PBEsol on HSE06 geometries run on HfO2 (hafnium dioxide) in Pca2_1, No. 29, substitutional indium impurity at the hafnium site, charge +1, spin 1, about C1 symmetry, nucleus: Hf with 7 O at 2.04 to 2.21 Å, 2.18 Å from the atom with the most spin (remark: a lower, rearranged state exists; the electron may be partly the host's own; the isotropic part lacks core polarization) finished: Hf-177 isotropic HFCC = -7.40 MHz, ¹⁷⁷Hf dipolar HFC A_dip (A∥ = A_iso + 2A_dip) = -0.17 MHz